Computed values

ruthenium diselenide (space group C2/m) was studied in HSE06 hybrid DFT, where its calculated energy band gap equals 0.66 eV. As measured, RuSe2 (pyrite, Pa-3) has an optical gap of 1.0 eV (polycrystal).
Nb2RhAl3 (space group P63/mmc) was studied in r2SCAN meta-GGA, where its wavelength at the reflectance minimum equals 560 nm and its reflectivity at the dip equals 49 %.